{"compound": "encounter complex of Ta(CH3)3Cl2 and GeH2 preceding the gas-phase insertion that yields Ta(GeH2Cl)(CH3)3Cl", "system": "spin multiplicity 1", "method": "ωB97X-D3(BJ)", "Ta-Cl bond length (bond that breaks during the reaction) [Å]": 2.32, "Mayer bond index of the Ta-Cl bond that the reaction cleaves": 1.14, "Ta–Ge distance (bond formed in the reaction) [Å]": 2.76, "MBO of the Ta–Ge bond that forms in the reaction": 0.54, "Ge–Cl distance (bond formed in the reaction) [Å]": 3.94, "MBO of the Ge–Cl bond that forms in the reaction": 0.00}
{"compound": "gas-phase protonolysis TS for TaCl5 + CH3SH → Ta(CH3S)Cl4 + HCl", "system": "via the spin-singlet route", "method": "ωB97X-D3(BJ)", "breaking tantalum–chlorine bond distance [Å]": 2.72, "Mayer bond index of the breaking Ta···Cl bond": 0.45, "breaking hydrogen–sulfur bond distance [Å]": 1.82, "Mayer bond index of the breaking H···S bond": 0.28, "Ta···S separation in the nascent bond [Å]": 2.49, "MBO(Ta···S) for the bond being formed": 0.90}